First-principles data

| crystal | space group | functional | volume [Å³/atom] |
|---|---|---|---|
| Cu2Hf3Sc | P4mm | r²SCAN | 19 |